Computed values

With SevenNet-0 (machine-learned potential), we obtain for tetragonal IrRuSc$_2$ (P4/mmm) (remark: without LO-TO splitting) a top zone-centre optical mode of 283 cm^-1. With PBEsol, we obtain for RbY2InS4 (P-6m2) (-1% biaxial strain in the (11-20) plane) (remark: without LO-TO splitting) a top zone-centre optical mode of 307 cm^-1. Calculations on orthorhombic BiNO$_2$F$_6$ (Cmmm) (at 1.5 GPa) with rVV10 (remark: without LO-TO splitting) yield a top zone-centre optical mode of 2317 cm^-1. Calculations on cubic LaBa$_2$SbO$_6$ (Fm-3m) with PET-OMat-S (machine-learned potential) (remark: without LO-TO splitting) yield a top zone-centre optical mode of 708 cm^-1. With PBEsol, we obtain for γ-caesium lead iodide (Pnma) (uniaxially strained by -2.4% along [100]) (remark: without LO-TO splitting) a top zone-centre optical mode of 116 cm^-1. Calculations on orthorhombic CaBa$_3$Te$_4$ (Cmmm) (under biaxial strain of +2% in the (001) plane) with r2SCAN (remark: without LO-TO splitting) yield a top zone-centre optical mode of 151 cm^-1. Calculations on Cd2SiS4 (I-42m) (+1% uniaxial strain along [100]) with PBEsol (remark: without LO-TO splitting) yield a top zone-centre optical mode of 525 cm^-1. Calculations on orthorhombic PbSi$_7$C$_2$Ge$_6$ (Imm2) (uniaxially strained by -0.8% along [001]) with MACE-MPA-0 (machine-learned potential) (remark: without LO-TO splitting) yield a top zone-centre optical mode of 486 cm^-1.